DFT-PBE predicts that Li$_{6}$Hf$_{2}$O$_{7}$ (C2/c) (+2.4% strain applied along the [100] axis) has a d$_{max}$ from Hf to its first coordination shell of 2.153 angstrom and a mean transverse strain ε$_{trans}$ of -0.523 %.
DFT-PBE predicts that CdCuSb (F$\bar{4}$3m) (cell parameters taken from MgCuSb) (remark: doubtful) has an incompressibility of 92 GPa.